Computed values

We ran HSE06 ΔSCF on r2SCAN+rVV10 geometries on a Sb atom (in I2Sb; bonded to 2 I, and to O of the surface) of the adsorbed product of the step O-H* + SbI3 → O-SbI2* + HI on (101) surface of α-cristobalite SiO2 with a single-silanol density of 4.9 nm⁻² (coverage 0.61 per nm²) (remark: its lab check passed, but had no case like this; its calibration, in a metal, may not carry over; the product may have lower forms; less sure, as electrons probably drifted into a level that the hole pulls down) and found that its core-level Sb 3d5/2 binding energy (from the vacuum level of the adsorbate-free surface, calibrated to one measured line) is 536.38 eV.